Simulation summary

compound  system  theory  remark  result
otherwise H-passivated Si(001)-2×1 surface  reaction BH2* + H* → BH* + H2(g) (elimination from an adsorbed fragment; the group's H leaves with the other site's H) at the two atoms of one dimer (Si-BH2 and Si-H), 2.36 nm² surface cell  transition-state theory on r2SCAN+rVV10  not checked against measurements  decadic logarithm of the kinetic constant for passing over the barrier, k in s⁻¹, at 400 °C -6.6; decadic logarithm of the kinetic constant for passing over the barrier, k in s⁻¹, at 600 °C -2.0; decadic logarithm of the kinetic constant for passing over the barrier, k in s⁻¹, at 800 °C 0.8; decadic logarithm of the kinetic constant for passing over the barrier, k in s⁻¹, at 1000 °C 2.8
amorphous SiO2 with 4.1 OH groups per square nanometer  reaction O-SiHMe2* + H2O → O-SiMe2(OH)* + H2 (co-reactant's ligand exchange; following O-H* + SiH2Me2 → O-SiHMe2* + H2; the grafted Si is bonded to one O of the surface), 1.45 nm² surface cell  transition-state theory on ωB97M-V//r2SCAN+rVV10 with a CCSD(T) cluster correction  r2SCAN+rVV10 missed its lab check on barriers; one patch of a glass that a learned potential made  log10[k(300 °C)/s⁻¹], starting from the adsorbed state -2.1; log10[k(400 °C)/s⁻¹], starting from the adsorbed state -0.3